Calculated properties

| Compound | System | Theory | Remark | Result |
|---|---|---|---|---|
| a-As6Se94 | - | r2SCAN+rVV10 | a learned potential made the glass; its conductivities tend to be high | κ_min (Cahill-Pohl, 300 K) 0.22 W/mK; high-temperature limit of the Cahill-Pohl minimum thermal conductivity 0.23 W/mK; longitudinal speed of sound 1.97 km/s; transverse sound velocity v_t 1.02 km/s |
| a-C58H23Si13N6 (density 2.253 g/cm³) | - | r2SCAN+rVV10 | a learned potential made the glass; this method failed its lab check; its conductivities tend to be low | AF thermal conductivity at 600 K 1.49 W/mK |
| amorphous 77.3SnO2–22.7Al2O3 (mol%) | - | r2SCAN with HSE06's shift | a learned potential made the glass | calculated Tauc-plot optical bandgap 2.858 eV; n (λ = 633 nm) 1.940 |
| amorphous 50Bi2O3–50La2O3 (mol%) | - | r2SCAN+rVV10 | a learned potential made the glass | harmonic specific heat at 100 K 0.149 J g⁻¹ K⁻¹; harmonic specific heat at 150 K 0.199 J g⁻¹ K⁻¹; harmonic specific heat at 200 K 0.232 J g⁻¹ K⁻¹; harmonic specific heat at 250 K 0.255 J g⁻¹ K⁻¹; harmonic specific heat at 300 K 0.269 J g⁻¹ K⁻¹; harmonic specific heat at 400 K 0.287 J g⁻¹ K⁻¹ |
| amorphous SrTiO3 | interstitial Ag, mean over sites | HSE06 | this method missed its lab check; a learned potential made the glass; often inside a band | vertical transition level (+2 → +3) relative to the valence band maximum -0.50 eV; vertical charge transition level below the CBM, charge +2 to +3 5.35 eV; vertical transition level (+1 → +2) relative to the valence band maximum -0.24 eV; vertical charge transition level below the CBM, charge +1 to +2 5.09 eV; vertical transition level (0 → -1) relative to the valence band maximum 4.87 eV; vertical charge transition level below the CBM, charge 0 to -1 -0.06 eV |
| a-Si59C30H11 (density 2.535 g/cm³) | - | r2SCAN+rVV10 | a learned potential made the glass | harmonic specific heat at 100 K 0.222 J g⁻¹ K⁻¹; harmonic specific heat at 150 K 0.395 J g⁻¹ K⁻¹; harmonic specific heat at 200 K 0.545 J g⁻¹ K⁻¹; harmonic specific heat at 250 K 0.668 J g⁻¹ K⁻¹; harmonic specific heat at 300 K 0.765 J g⁻¹ K⁻¹; harmonic specific heat at 400 K 0.901 J g⁻¹ K⁻¹ |
| amorphous 79.5ZnO–20.5In2O3 (mol%) | - | r2SCAN+rVV10 | a learned potential made the glass; this method failed its lab check; its conductivities tend to be low | AF thermal conductivity at 300 K 0.777 W/mK; thermal diffusivity at 300 K 0.295 mm²/s |
| a-Ge6Sb6Te88 | - | r2SCAN+rVV10 | a learned potential made the glass; its conductivities tend to be high | κ_min (Cahill-Pohl, 300 K) 0.23 W/mK; high-temperature limit of the Cahill-Pohl minimum thermal conductivity 0.23 W/mK; longitudinal speed of sound 2.20 km/s; transverse sound velocity v_t 1.15 km/s |
| amorphous 76.5SiO2–18.5La2O3–4.9Ta2O5 (mol%) | - | a learned potential | - | mass density 3.992 g cm⁻³; number density 66.972 atoms/nm³; mean coordination number (CN) of cations 5.012 |
| amorphous 21.2Nb2O5–8.5TiO2–70.3TeO2 (mol%) | - | r2SCAN+rVV10 | a learned potential made the glass | ε_∞ 4.77; ε(0) 24.6 |
| a-Si10Se90 | - | r2SCAN with HSE06's shift | a learned potential made the glass | n (λ = 1550 nm) 2.454 |
| a-Ni62N23Mo15 | - | r²SCAN | a learned potential made the glass | mass density 8.31 g cm⁻³ |
| amorphous Ge44As8Se31Te17 | - | r2SCAN+rVV10 | a learned potential made the glass; this method failed its lab check; its conductivities tend to be low | AF thermal conductivity at 100 K 0.164 W/mK; AF thermal conductivity at 150 K 0.174 W/mK; AF thermal conductivity at 200 K 0.178 W/mK; AF thermal conductivity at 250 K 0.180 W/mK; AF thermal conductivity at 400 K 0.183 W/mK; AF thermal conductivity at 500 K 0.183 W/mK |
| amorphous 93Nb2O5–7Ta2O5 (mol%) | - | r2SCAN+rVV10 | a learned potential made the glass | cation coordination number (mean) 5.536; average distance between bonded atoms 1.959 Å; formation energy per atom -2.843 eV atom⁻¹ |
| amorphous Si59P25Al16 oxide | - | r2SCAN+rVV10 | a learned potential made the glass; this method failed its lab check; its conductivities tend to be low | AF thermal conductivity at 600 K 1.01 W/mK |
| a-C52H48 (density 1.693 g/cm³) | - | r2SCAN+rVV10 | a learned potential made the glass | Young's modulus 96.185 GPa; mean coordination number ⟨r⟩ 3.470; average distance between bonded atoms 1.490 Å; formation energy per atom 0.097 eV atom⁻¹; pressure 5.448 GPa |